Calculations on Fe3AlIr2O9 (space group P63/mcm) with r²SCAN yield a cell volume per atom of 11 Å³ per atom.
With r2SCAN+U, we obtain for SrBiCoSbO6 (space group P21) a cell volume per atom of 13 Å³ per atom.
With HSE06, we obtain for BaSrRe2O6 (space group Fm-3m) a cell volume per atom of 13 Å³ per atom.
With r²SCAN, we obtain for Zn4In2O6(O2) (space group P2/m) a cell volume per atom of 12 Å³ per atom.